crystal; case; functional; remark; reaction energy of the conversion [eV]
bare bixbyite In2O3(111); reaction In* + BCl3(g) → [1 B in In's place]* + InCl3(g) at a top In atom (originally bonded to 5 O), 1.78 nm² cell; HSE06-D3(BJ)//r²SCAN+rVV10; not checked against measurements; -0.03